At the r2SCAN + SOC level, CsSrNbS4 (space group P21/m) shows a valence spin splitting of 0.00 meV, a valence spin splitting coefficient α of 0.00 eV Å, a conduction spin splitting of 0.00 meV and a conduction spin splitting coefficient α of 0.00 eV Å. At the r2SCAN + SOC level, rhombohedral ZnRb₄Sb₂ (space group R3̄m) shows a valence spin splitting of 0.00 meV, a valence spin splitting coefficient α of 0.00 eV Å, a conduction spin splitting of 0.00 meV and a conduction spin splitting coefficient α of 0.00 eV Å. At the r2SCAN + SOC level, orthorhombic AlNaK₂Sb₂ (space group Ibam) shows a valence spin splitting of 0.00 meV, a valence spin splitting coefficient α of 0.00 eV Å, a conduction spin splitting of 0.00 meV and a conduction spin splitting coefficient α of 0.00 eV Å. According to r2SCAN + SOC, monoclinic C₄H₈B₈N₂ (space group C2/c) has a valence spin splitting of 0.00 meV, a valence spin splitting coefficient α of 0.00 eV Å, a conduction spin splitting of 0.00 meV and a conduction spin splitting coefficient α of 0.00 eV Å. At the r2SCAN + SOC level, tetragonal ordered Hg₀.₅Zn₀.₅S (space group I4̄2d) shows a valence spin splitting of 4 meV, a valence spin splitting coefficient α of 0.14 eV Å and a conduction spin splitting of 0.00 meV. At the r2SCAN + SOC level, orthorhombic Th₂Cu₃K₃S₇ (space group Cmcm) shows a valence spin splitting of 0.00 meV, a valence spin splitting coefficient α of 0.00 eV Å, a conduction spin splitting of 0.00 meV and a conduction spin splitting coefficient α of 0.00 eV Å. At the r2SCAN + SOC level, tetragonal B₂SeS₂ (space group I4₁md) shows a valence spin splitting of 0.00 meV, a conduction spin splitting of 0.00 meV and a conduction spin splitting coefficient α of 0.10 eV Å. At the r2SCAN + SOC level, monoclinic YLi₃Br₄Cl₂ (space group C2) shows a valence spin splitting of 0.00 meV and a conduction spin splitting of 0.00 meV. According to r2SCAN + SOC, monoclinic Tl₂KRb₃Br₆ (space group C2/m) has a valence spin splitting of 0.00 meV, a valence spin splitting coefficient α of 0.00 eV Å, a conduction spin splitting of 0.00 meV and a conduction spin splitting coefficient α of 0.00 eV Å. At the r2SCAN + SOC level, monoclinic C₁₁H₂₁NO₇ (space group P2₁) shows a valence spin splitting of 0.00 meV and a conduction spin splitting of 1 meV. According to r2SCAN + SOC, triclinic WCaSrBaO₆ (space group P1̄) has a valence spin splitting of 0.00 meV, a valence spin splitting coefficient α of 0.00 eV Å, a conduction spin splitting of 0.00 meV and a conduction spin splitting coefficient α of 0.00 eV Å. At the r2SCAN + SOC level, C9H5BrO2 (space group P21) shows a valence spin splitting of 0.00 meV and a conduction spin splitting of 0.00 meV. At the r2SCAN + SOC level, B1 thallium chloride shows a valence spin splitting of 0.00 meV, a valence spin splitting coefficient α of 0.00 eV Å, a conduction spin splitting of 0.00 meV and a conduction spin splitting coefficient α of 0.00 eV Å. According to r2SCAN + SOC, monoclinic Ga₂CaAs₂ (space group P2/m) has a valence spin splitting of 0.00 meV, a valence spin splitting coefficient α of 0.00 eV Å, a conduction spin splitting of 0.00 meV and a conduction spin splitting coefficient α of 0.00 eV Å. According to r2SCAN + SOC, orthorhombic Y₂CN₃I (space group Cmmm) has a valence spin splitting of 0.00 meV, a valence spin splitting coefficient α of 0.00 eV Å, a conduction spin splitting of 0.00 meV and a conduction spin splitting coefficient α of 0.00 eV Å. According to r2SCAN + SOC, Lu2Zr2O7 (space group C2/m) has a valence spin splitting of 0.00 meV, a valence spin splitting coefficient α of 0.00 eV Å, a conduction spin splitting of 0.00 meV and a conduction spin splitting coefficient α of 0.00 eV Å. According to r2SCAN + SOC, orthorhombic AlBaNaS₃ (space group Pnma) has a valence spin splitting of 0.00 meV, a valence spin splitting coefficient α of 0.00 eV Å, a conduction spin splitting of 0.00 meV and a conduction spin splitting coefficient α of 0.00 eV Å. At the r2SCAN + SOC level, monoclinic RbCs₂Ge₂Cl₇ (space group C2/m) shows a valence spin splitting of 0.00 meV, a valence spin splitting coefficient α of 0.00 eV Å, a conduction spin splitting of 0.00 meV and a conduction spin splitting coefficient α of 0.00 eV Å. According to r2SCAN + SOC, monoclinic NpLa₂TlO₈ (space group P2/m) has a valence spin splitting of 0.00 meV, a valence spin splitting coefficient α of 0.00 eV Å, a conduction spin splitting of 0.00 meV and a conduction spin splitting coefficient α of 0.00 eV Å. At the r2SCAN + SOC level, CsLuP2S6 (space group P-1) shows a valence spin splitting of 0.00 meV, a valence spin splitting coefficient α of 0.00 eV Å, a conduction spin splitting of 0.00 meV and a conduction spin splitting coefficient α of 0.00 eV Å. According to r2SCAN + SOC, Cs5BiO4F2 (space group Amm2) has a valence spin splitting of 0.00 meV, a valence spin splitting coefficient α of 0.10 eV Å and a conduction spin splitting of 0.00 meV. According to r2SCAN + SOC, Fr2CuAsBr6 (space group Fm-3m) has a valence spin splitting of 0.00 meV, a valence spin splitting coefficient α of 0.00 eV Å, a conduction spin splitting of 0.00 meV and a conduction spin splitting coefficient α of 0.00 eV Å. At the r2SCAN + SOC level, layered perovskite calcium pyroniobate (space group P2₁) shows a valence spin splitting of 2 meV, a valence spin splitting coefficient α of 0.06 eV Å and a conduction spin splitting of 1 meV. According to r2SCAN + SOC, Li2MgGeBr6 (space group R3) has a valence spin splitting of 65 meV, a conduction spin splitting of 3 meV and a conduction spin splitting coefficient α of 0.06 eV Å. According to r2SCAN + SOC, TaOBr2 (space group C2/m) has a valence spin splitting of 0.00 meV, a valence spin splitting coefficient α of 0.00 eV Å, a conduction spin splitting of 0.00 meV and a conduction spin splitting coefficient α of 0.00 eV Å. At the r2SCAN + SOC level, CdGeN2 (space group Pna21) shows a valence spin splitting of 0.00 meV and a conduction spin splitting of 0.00 meV. According to r2SCAN + SOC, orthorhombic ordered Rb₁.₅Li₀.₅Se (space group Ibam) has a valence spin splitting of 0.00 meV, a valence spin splitting coefficient α of 0.00 eV Å, a conduction spin splitting of 0.00 meV and a conduction spin splitting coefficient α of 0.00 eV Å. At the r2SCAN + SOC level, orthorhombic ULa₂N₄ (space group Pbam) shows a valence spin splitting of 0.00 meV, a valence spin splitting coefficient α of 0.00 eV Å, a conduction spin splitting of 0.00 meV and a conduction spin splitting coefficient α of 0.00 eV Å. At the r2SCAN + SOC level, triclinic C₁₃H₁₄N₄O₄ (space group P1̄) shows a valence spin splitting of 0.00 meV, a valence spin splitting coefficient α of 0.00 eV Å, a conduction spin splitting of 0.00 meV and a conduction spin splitting coefficient α of 0.00 eV Å. At the r2SCAN + SOC level, orthorhombic HgCl₂·H₂O (space group Cmc2₁) shows a valence spin splitting of 5 meV and a conduction spin splitting of 0.00 meV. At the r2SCAN + SOC level, monoclinic CaWO₄·2H₂O (space group C2/c) shows a valence spin splitting of 0.00 meV, a valence spin splitting coefficient α of 0.00 eV Å, a conduction spin splitting of 0.00 meV and a conduction spin splitting coefficient α of 0.00 eV Å. At the r2SCAN + SOC level, tetragonal FeGa₃ (iron trigallide) (space group P4₂/mnm) shows a valence spin splitting of 0.00 meV, a valence spin splitting coefficient α of 0.00 eV Å, a conduction spin splitting of 0.00 meV and a conduction spin splitting coefficient α of 0.00 eV Å.